First-principles data

According to r2SCAN+rVV10, a C atom (in C9H15Pt; bonded to 3 C and Pt) of the adsorbed product of the step Pt(MeCp)Me3 → C9H15Pt* + H* (Pt(MeCp)Me3 dissociates at a C-H bond of the ring's methyl) on Pt(111)-(2×2) with 0.25 ML of O in fcc sites (adsorbed at a surface density of 0.94 × 10¹⁴ per cm²) (remark: the program warned about the relaxation's electronic state; the product may have lower forms) has a lower end of the C–C bond-length range of 1.42 Å, a d<sub>max</sub>(C–C) of 1.48 Å, a d_C-Pt of 2.39 Å and a height relative to the topmost heavy atom of the surface before adsorption of 1.3 Å.
According to r2SCAN+rVV10, a C atom (bonded to 2 C and F) of intact adsorbed hexafluorobutadiene on bare monoclinic ZrO2(-111) (coverage 0.75 per nm²) (remark: at best metastable, as a reacted form is lower) has a lower end of the C–C bond-length range of 1.33 Å, a d<sub>max</sub>(C–C) of 1.43 Å, a d_C-F of 1.41 Å and a height relative to the topmost heavy atom of the surface before adsorption of 1.7 Å.
At the r2SCAN+rVV10 level, a C atom (bonded to 2 C and 2 Co) of intact adsorbed dicobalt hexacarbonyl tert-butylacetylene on bare (001) surface of C54-TiSi<sub>2</sub> (adsorbed at a surface density of 0.64 × 10¹⁴ per cm²) (remark: the thin slab distorts; the surface is metastable, as it has a lower form; partly dissociated, with a bond stretched by over 18%) shows a lower end of the C–C bond-length range of 1.35 Å, a d<sub>max</sub>(C–C) of 1.51 Å, a smallest bonded C–Co distance of 2.03 Å, a longest C–Co bond length of 2.08 Å and a height relative to the topmost heavy atom of the surface before adsorption of 3.3 Å.